Simulation summary

Crystal; Space group; System; Functional; avg. 1NN radial relaxation around the defect (+ outward, − inward) [Å]; Largest atomic shift in the host crystal [Å]
Lu2Si4TaNbO16; P-4m2; neutral O vacancy (site 2 of 4), 24-atom cell; DFT (PBE); -0.248; 0.258
ScTaInC; P-6m2; neutral carbon monovacancy, 32-atom supercell; DFT (PBE); 0.046; 0.047